We ran r2SCAN+rVV10 on Mn₃BaKAs₃ in P4/nmm, No. 129 and found that its density is 5.03 g/cm³, its energy above competing phases is 6 meV/atom and its cohesive energy is 3.71 eV/atom.
When MgPt8 in I4/mmm is calculated with r²SCAN, the density is 19.23 g/cm³, the energy above competing phases is 16 meV/atom, the cohesive energy is 5.53 eV/atom and the states at Fermi level is 0.91 per eV per atom.
When LaSbS₃ in P2₁/c, No. 14 is calculated with r2SCAN+rVV10, the density is 4.61 g/cm³, the energy above competing phases is 36 meV/atom and the cohesive energy is 4.64 eV/atom.
When KSr3N6 in P4/nmm is calculated with r2SCAN+rVV10, the density is 3.36 g/cm³, the energy above competing phases is 42 meV/atom, the cohesive energy is 4.17 eV/atom and the states at Fermi level is 0.30 per eV per atom.
When ScTi8O6 in P2/m is calculated with r²SCAN, the density is 4.72 g/cm³, the energy above competing phases is 47 meV/atom, the cohesive energy is 6.26 eV/atom and the states at Fermi level is 0.25 per eV per atom.
We ran r2SCANh on Sn₄Be₅Cu₄Li₅NaSiS₂₀ in I4̄, No. 82 and found that its density is 3.28 g/cm³ and its energy above competing phases is 25 meV/atom.
We ran r2SCAN+rVV10 on Mo₂HgCaO₈ in I4̄, No. 82 and found that its density is 6.07 g/cm³, its energy above competing phases is 14 meV/atom and its cohesive energy is 5.32 eV/atom.
When ordered Hg₀.₂₅Cd₀.₇₅O in I4̄2m, No. 121 is calculated with r²SCAN, the density is 7.50 g/cm³, the energy above competing phases is 125 meV/atom and the cohesive energy is 2.81 eV/atom.
We ran r2SCAN+rVV10 on Zr₄RbCl₅ in P2/c, No. 13 and found that its density is 4.17 g/cm³, its energy above competing phases is 20 meV/atom, its cohesive energy is 4.84 eV/atom and its states at Fermi level is 0.10 per eV per atom.
We ran r²SCAN on Al₂CuNi in Fm3̄m, No. 225 and found that its density is 5.97 g/cm³, its energy above competing phases is 24 meV/atom, its cohesive energy is 4.40 eV/atom and its states at Fermi level is 0.22 per eV per atom.
When W2ReRh3 in P2/m is calculated with r²SCAN, the density is 16.56 g/cm³, the energy above competing phases is 55 meV/atom, the cohesive energy is 6.79 eV/atom and the states at Fermi level is 0.62 per eV per atom.
When ZnGeN2 in Pmc21 is calculated with r²SCAN, the density is 6.09 g/cm³ and the cohesive energy is 4.04 eV/atom.
When Cd in P63/mmc is calculated with r2SCAN+rVV10, the density is 8.77 g/cm³, the energy above competing phases is 8 meV/atom, the cohesive energy is 1.32 eV/atom and the states at Fermi level is 0.22 per eV per atom. In the lab, Cd (hcp, P63/mmc) shows a density of 8.64 g/cm³ (293 K) and a cohesive energy of 1.16 eV per atom (0 K).
We ran r²SCAN on Na2Pb2TeSe2 in R-3m and found that its density is 6.00 g/cm³, its energy above competing phases is 23 meV/atom and its cohesive energy is 3.02 eV/atom.
When Zr₂₆N₂₇ in Fm3̄m, No. 225 is calculated with r²SCAN, the density is 7.05 g/cm³, the energy above competing phases is 8 meV/atom, the cohesive energy is 7.16 eV/atom and the states at Fermi level is 0.27 per eV per atom.
When Li2SnSe3 in Cmc21 is calculated with r2SCAN+rVV10, the density is 3.98 g/cm³, the energy above competing phases is 24 meV/atom and the cohesive energy is 3.39 eV/atom. Measurements on Li2SnSe3 (monoclinic) find a density of 4.078 g/cm³ (single crystal, calculated from X-ray cell).
We ran r2SCAN0 on Ba16AuZr3O24 in P-1 and found that its density is 6.37 g/cm³ and its energy above competing phases is 74 meV/atom.
We ran r²SCAN on MoZr₆GdO₁₆ in I422, No. 97 and found that its density is 6.46 g/cm³, its energy above competing phases is 68 meV/atom and its cohesive energy is 7.16 eV/atom.
We ran r2SCAN+rVV10 on TiSeS in P2₁/m, No. 11 and found that its density is 4.22 g/cm³, its energy above competing phases is 1 meV/atom, its cohesive energy is 4.97 eV/atom and its states at Fermi level is 0.08 per eV per atom.
We ran r²SCAN on WTiKCs₄O₃F₉ in Pm, No. 6 and found that its density is 4.48 g/cm³, its energy above competing phases is 69 meV/atom and its cohesive energy is 4.80 eV/atom.
When ZnLi₂Na₂TeO₆ in C2/m, No. 12 is calculated with r²SCAN, the density is 4.67 g/cm³, the energy above competing phases is 30 meV/atom and the cohesive energy is 3.93 eV/atom.
When Al₄Ag₂Ti₃ in P3̄m1, No. 164 is calculated with r²SCAN, the density is 5.27 g/cm³, the energy above competing phases is 99 meV/atom, the cohesive energy is 4.05 eV/atom and the states at Fermi level is 0.59 per eV per atom.
When Zr₂LiN₃ in C2/m, No. 12 is calculated with r²SCAN, the density is 5.45 g/cm³, the energy above competing phases is 44 meV/atom and the cohesive energy is 6.20 eV/atom.
When Cu₃KS₂ in P3̄m1, No. 164 is calculated with r²SCAN, the density is 3.49 g/cm³, the energy above competing phases is -14 meV/atom and the cohesive energy is 3.67 eV/atom. Experimentally, Cu3KS2 (CsAg3S2 type, C2/m) has a density of 4.46 g/cm³ (X-ray density, X-ray diffraction).